compound & symmetry & system & method & remark & result \\
\hline
Ca2MgCu3As4 & C222 & Ag substituting for Cu (4-fold site), 1 in 9 & r2SCAN & - & density of states N(E) averaged over approximately E$_F$ ± 0.4 eV 0.122 states/eV per atom \\
BaLa3Sr4Zn2 & Amm2 & - & SevenNet-l3i5 (machine-learned potential) & - & S-wave velocity of the polycrystalline material 1.583 km s⁻¹; Debye temperature from elastic wave velocities 151.8 K \\
Al$_2$InNP$_2$ (100) & I$\bar{4}$m2, tetragonal & 9.4 Å film & HISS & - & calculated VBM–CBM gap 1.56 eV \\
CaCo$_4$Ge$_4$La (101) & P4/mmm, tetragonal & 7.4 Å film & PBEsol & - & WF 4.34 eV \\
Ce$_2$CuInPt & Pmc2$_1$, orthorhombic & - & OFR2 & doubtful: it includes the strain energy of another functional's geometry & formation energy -0.65 eV atom⁻¹ \\
PbSbO2I & Cmcm & - & HISS & doubtful & direction-averaged hole mass m$_h$ (harmonic mean) 0.803 m0 \\
NbTa$_4$W$_{11}$ & P$\bar{4}$m2, tetragonal & Hf on the W site (Hf$_{W}$) (site 2 of 7), 9.09% Hf & r2SCAN & - & lattice constant a 4.546 angstrom; c-axis lattice parameter 12.91 angstrom; ⟨d$_{NN}$⟩ (dopant site, 8-fold coordination) 2.827 angstrom; per-atom volume change ΔV/V$_0$ 1.629 % \\
Al$_2$As$_2$InN (11$\bar{2}$0) & P3m1, trigonal & 7.7 Å film & r2SCAN+rVV10 & - & surface energy σ 0.86 J/m2 \\
C$_3$GeSi$_4$ & Pmn2$_1$, orthorhombic & - & r2SCAN & - & density of states N(E) averaged over approximately E$_F$ ± 0.4 eV 0.109 states/eV per atom \\
Ti2S3 & R-3 & P substituting for S, 1 in 18 & r2SCAN+SOC & doubtful: it includes the strain energy of another functional's geometry & energy of substitution 1.41 eV \\
CoGeSc$_2$Si & C2/m, monoclinic & - & SevenNet-0 (machine-learned potential) & - & Hill shear modulus 36.84 GPa; modulus of elasticity (Hill average) 99.39 GPa; highest zone-center phonon frequency of the computed cell 366.2 cm-1; Poisson's ratio (Voigt–Reuss–Hill average) 0.349; speed of sound (longitudinal, polycrystalline) 5.639 km s⁻¹; S-wave velocity of the polycrystalline material 2.715 km s⁻¹ \\
Mg2MnRh3 & P4/mmm & - & r2SCAN & - & density of states N(E) averaged over approximately E$_F$ ± 0.4 eV 0.664 states/eV per atom; max. atomic spin moment m$_s$ 3.903 μB \\
Cr$_3$Rh$_5$ & Amm2, orthorhombic & - & PBEsol & doubtful & S-wave velocity of the polycrystalline material 3.753 km s⁻¹; Debye temperature from elastic wave velocities 532.2 K \\
Al$_7$As$_7$InSb & Cm, monoclinic & neutral vacancy on the As sublattice (V$_{As}$) (site 7 of 7), 48-atom cell, from the pure elements & PBEsol+D3(BJ) & doubtful: it includes the strain energy of another functional's geometry & defect formation energy 4.04 eV \\
LaN2 & C2/c & (010) surface, 4.1 Å film & r2SCAN & - & nearest-neighbor distance averaged over all atoms 1.651 angstrom; z$_{max}$ − z$_{min}$ of the slab's atomic positions 2.685 angstrom; separation of the closest pair of atoms 1.285 angstrom \\
LaRuSi$_2$ & P2$_1$/m, monoclinic & - & r2SCAN & - & density of states N(E) averaged over approximately E$_F$ ± 0.2 eV 0.387 states/eV per atom \\
NiCu2Zn3 & P4/mmm & (110) surface, 7.5 Å film & MS1 & - & WF 4.43 eV \\
B$_2$NiO$_6$V & R$\bar{3}$, rhombohedral & Au on the Ni site (Au$_{Ni}$), 1 in 4 & r2SCAN & not the ground state; doubtful: the cells may differ in a second way, such as a distortion that only some of them made, so their differences needn't come from the stated change & density of states N(E) averaged over approximately E$_F$ ± 0.4 eV 0.117 states/eV per atom; spin polarisation near the Fermi level 88.62 % \\
Ni2SiO4 & Fd-3m & Cr substituting for Si, 1 in 4 & r2SCAN+rVV10 & - & total magnetization of the cell 18 μB; max. atomic spin moment m$_s$ 1.707 μB \\
Cd$_2$SeTe (100) & Pmn2$_1$, orthorhombic & 6.7 Å film & PBEsol & - & surface energy σ 0.32 J/m2 \\
CaPdY$_2$ & P4/mmm, tetragonal & - & HSE06 & doubtful: it includes the strain energy of another functional's geometry & formation energy -0.46 eV atom⁻¹ \\
AsGaIn$_3$Sb$_3$ (11$\bar{2}$0) & R3m, rhombohedral & 8.9 Å film & r2SCAN & - & conduction band minimum below the vacuum level 3.85 eV \\
Ge$_3$Sr$_2$Zn$_5$ & Cmm2, orthorhombic & Al on the Zn site (Al$_{Zn}$) (next to 1 Ge and 4 Zn), 1 in 15 & LDA & - & density of states N(E) averaged over approximately E$_F$ ± 0.4 eV 0.254 states/eV per atom \\
In$_5$SrY$_4$ (110) & P4/mmm, tetragonal & 5.3 Å film & r2SCAN & - & surface energy σ 0.85 J/m2 \\